the aqueous oxidation of the Si-Si bond of SiH2(SiH3)-SiH3 (a cluster model of silicon) by HO2⁻, 2 further explicit waters, etchant at 1 mol/L, an alternative to the lowest path found, multistep oxidation; PBE0-D3(BJ)/SMD//B3LYP-D4 (remark: this method missed its lab check); Gibbs free energy barrier at 25 °C (largest rise from the reactants or any preceding minimum) 51.4 kJ/mol
the aqueous cleavage of the B-O bond of B(OH)2-OSi(OH)3 (a cluster model of borosilicate glass) by HF2⁻, 2 further explicit waters, etchant at 1 mol/L, associative path; PBE0-D3(BJ)/SMD//B3LYP-D4 (remark: this method missed its lab check); Gibbs free energy barrier at 25 °C (largest rise from the reactants or any preceding minimum) 46.5 kJ/mol; log10 of the Eyring rate constant per bond (s⁻¹) at 25 °C and 1 M etchant 4.7